Calculated properties

SG4 run on Be2SnGeP2As2 in #5 finished: volume per atom = 19 A^3/atom
GGA-PBEsol run on ZrRuAuZn in #119 finished: compression modulus = 180 GPa
MACE-MPA-0 (machine-learned potential) run on AgGaGeO4 in I-4 finished: Hill shear modulus = 21.23 GPa, VRH-averaged elastic modulus E = 56.52 GPa, elastic stiffness coefficient c11 = 89.28 GPa, elastic stiffness coefficient c12 = 38.30 GPa, elastic stiffness coefficient c13 = 45.90 GPa, elastic stiffness coefficient c33 = 66.61 GPa
r²SCAN run on Nb5WSn2 in #115 (remark: doubtful) finished: bulk resistivity at room temperature = 172 micro-ohm cm
HSE run on KGaGeSeS3 in #1 finished: theoretical energy band gap = 3.5 eV
GGA-PBEsol run on WIr7 in #225 finished: minimum optical phonon frequency ω_min at the Γ point (imaginary modes negative) = 97.58 cm-1, EPC constant λ = 0.330, electron mean free path λ (300 K) = 10.10 nm
HSE run on CsPbO6I in #149 (remark: without LO-TO splitting) finished: highest phonon wavenumber at q = 0 (without LO–TO splitting) = 702 cm-1
GGA-PBEsol run on RbInMo2O8 in P-3m1 finished: theoretical Eg (direct) = 4.144 eV
GGA-PBEsol run on Zr3CN2 in #8, using the Nb3CN2 cell parameters finished: EPC constant λ = 0.622, electron mean free path λ (300 K) = 3.290 nm
rVV10 run on TiZr3SSe7 in P3m1, +1% biaxial strain in the (0001) plane, other dimensions held finished: ΔE vs. the undeformed cell = 1.906 meV per atom, average in-plane stress (tensile positive) = 1.252 GPa
PET-OMAD-S (machine-learned potential) run on CaSnC4N4S4 in #5 finished: compression modulus = 29 GPa
GGA-PBEsol run on BaSr5Ga6 in #8 finished: transverse sound velocity vt of the polycrystalline aggregate = 1.926 km/s, θD from the mean sound velocity = 197.3 K